First-principles data

MgRhNiIn (F-43m), neutral H interstitial, 32-atom cell, from the pure elements by HSE06 (remark: doubtful: it includes the strain energy of another functional's geometry) → formation energy 0.36 eV
Mg<sub>3</sub>YCu<sub>3</sub>(0001) slab (P6<sub>3</sub>/m), 4.4 Å film by SOGGA → theoretical bandgap energy 0.00 eV
Ba2In6Sn (P-3m1), (11-20) surface, 13.5 Å film by HSE06 (remark: doubtful: it includes the strain energy of another functional's geometry) → surface energy 0.49 J m⁻²
CsLiTeCl6 (P312) by r2SCAN → bulk elastic modulus 15 GPa
BaCuCrS<sub>3</sub> (P2<sub>1</sub>/m) by r2SCAN → net magnetization 0.50 μ_B/atom
Mg<sub>2</sub>Hf<sub>3</sub>ZrIn<sub>2</sub> (Fmmm) by PBEsol → polycrystalline transverse sound velocity 2.222 km s⁻¹, Debye temperature from elastic constants 268.4 K
Ti<sub>2</sub>SiN (P6<sub>3</sub>/mmc), tin atom occupying a silicon lattice site, 1 in 8 by r2SCAN → mean density of states in a window of roughly ±0.4 eV centred on E<sub>F</sub> 0.442 states/eV per atom
Nb<sub>8</sub>Pt, slab model of the (110) surface, about 14 Å thick, with Ti for the outermost Nb by PBEsol → mean density of states in a window of roughly ±0.2 eV centred on E<sub>F</sub> 1.376 states/eV per atom
TiSn<sub>3</sub>S<sub>7</sub>Se (R3m), bismuth atom occupying a tin lattice site, 1 in 6 by r2SCAN → lattice parameter along the a axis 7.499 Å, c lattice constant 17.55 Å, mean dopant–neighbour distance over the 6 closest atoms 2.737 Å, relative change in mean atomic volume 2.147 %
Nb2VO6 (C2/m) by HSE06 → ΔE<sub>f</sub> -2.77 eV atom⁻¹
Pd<sub>2</sub>CuIn<sub>3</sub> (P4/mmm) by MACE-MPA-0 (machine-learned potential) → atomic volume 17.7 Å3/atom
CaCoNiSi<sub>2</sub> (I-4m2), neutral vacancy on the calcium sublattice, 25-atom cell by r2SCAN → average nearest-neighbor outward relaxation at the defect site -0.013 Å, maximum atomic displacement in the host lattice 0.050 Å
PdNiF6 (R-3) by PBEsol → highest spin magnetic moment among all atomic sites 1.547 Bohr magnetons
VWMoRu (F-43m), neutral molybdenum antisite on the tungsten site, 32-atom cell, from the pure elements by LDA (remark: doubtful: it includes the strain energy of another functional's geometry) → formation energy 0.06 eV
AuAlS<sub>2</sub>(001) slab (C2/c), 11.7 Å film by PBEsol → surface energy 0.39 J m⁻²
MgSO<sub>4</sub>(100) slab (I-4), 10.4 Å film by PBEsol → electron affinity (EA) 3.29 eV